Calculated properties

When H2O adsorbed on aminated monoclinic HfO2(001), with 3.8 bridging NH2 and 3.8 bridging OH per nm² (coverage 0.95 per nm², intact) is calculated with r2SCAN+rVV10 (remark: the surface is metastable, as it has a lower form; at best metastable, as a reacted form is lower in r2SCAN+rVV10), the shortest bond from adsorbate O to surface Hf is 2.41 Å, the shortest hydrogen bond (O-H···O, from the adsorbate's H to the acceptor) is 1.83 Å and the largest change in O-H bond length on adsorption is 0.029 Å.